DFT results

| crystal | case | theory | remark | result |
|---|---|---|---|---|
| H at the Mo(110)/TiN(001) coincidence interface | solute coverage 1 atom per 0.84 nm², 12:10 coincidence cell, 26.2° rotation, TiN strained -1.9% and -4.1% | RPBE | the same calculation in r2SCAN missed its lab check; an idealized interface, with no sites tried inside the TiN; the fracture surfaces are metastable | Rice-Wang embrittlement energy per solute atom, signed negative for embrittlers and positive for cohesion enhancers, solute ending up on the TiN fracture surface 0.54 eV |
| interstitial B at the Σ7 (321)[-111] symmetric tilt grain boundary in CsCl-type NiAl | 0.92 nm² per solute atom | DFT-PBEsol | not checked against measurements | ΔW_sep per solute atom (Rice-Wang), solute at the most stable site of either fracture surface, negative for embrittlement 0.46 eV |
| Al_Si at the (101) twin boundary of MnP-type NiSi | 1.01 nm² per solute atom | RPBE | not checked against measurements; the fracture surfaces are metastable | change in Griffith work of interfacial separation per solute atom (Rice-Wang, negative if embrittling), solute kept at the site where cleavage finds it 0.14 eV |
| Cl at the Σ27 (115)[1-10] symmetric tilt grain boundary in fcc Cu | one solute atom per 1.00 nm² | DFT-r2SCAN | only its sign was checked against measurements | change in Griffith work of interfacial separation per solute atom (Rice-Wang, negative if embrittling), solute kept at the site where cleavage finds it -2.87 eV; Δ(2γ_int), solute left at its as-cleaved site -0.46 J/m² |